When Hg$_3$ZnTe$_4$ (space group No. 38) is calculated with r²SCAN, the formation energy is -0.28 eV per atom.
We ran GGA-PBEsol on ScBiS$_2$ (space group No. 15) and found that its volume is 23.9 Å³ per atom.